Calculated properties

| Compound | Space group | System | Method | Remark | DOS within ~0.4 eV of EF [states/eV per atom] |
|---|---|---|---|---|---|
| MoReS3Se | P3m1, trigonal | - | PBE+rVV10L | doubtful: the cell's symmetry or starting geometry may have kept it from a lower structure | 0.377 |
| Co3PdSi4 | R3 | Ga substituting for Co, 1 in 12 | PBE | - | 0.389 |
| C15 HfV2 | Fd-3m | W substituting for Hf, 12.5% W | revTPSS | - | 1.755 |
| Mo9B5P | Amm2, orthorhombic | middle pair | LDA | - | 0.601 |
| ordered Ta0.8Nb0.2C | C2/m, monoclinic | tungsten at the tantalum position (W_Ta) (site 2 of 2), 1 in 12 | PBEsol | - | 0.332 |
| Cu2Al3 | P-3m1 | neutral C interstitial, 30-atom cell | PBE | - | 0.292 |
| Ir6Pt | Immm, orthorhombic | - | r²SCAN | - | 0.956 |
| Sn4Si4C5Ge3 | Pm | - | r²SCAN+SOC | - | 0.118 |
| Sn2Ge5Si | R3m | - | r²SCAN+SOC | - | 0.053 |
| MoN | P31c | C substituting for N (site 2 of 2), 1 in 16 | rev-vdW-DF2 | - | 0.427 |
| tetragonal Mo5Si3 | I4/mcm | - | PBEsol | - | 0.625 |
| Hf2Ta3Nb3C8 | Cm | O substituting for C (site 1 of 8), 12.5% O | rev-vdW-DF2 | - | 0.299 |
| TiMoS3Se | P3m1 | neutral H interstitial, 24-atom cell | GFN1-xTB (tight binding) | doubtful: it relaxed to a cell whose proportions differ from the given one's by over 8% | 0.307 |
| Ti5NbRu6 | I4/mmm, tetragonal | hafnium at the titanium position (Hf_Ti) (site 3 of 3), 20% Hf | WC+SOC | - | 0.562 |
| Zr4CN3 | Pm-3m, cubic | - | PBEsol | doubtful | 0.289 |
| Li2PdIn | F-43m, cubic | - | PBEsol | doubtful | 0.373 |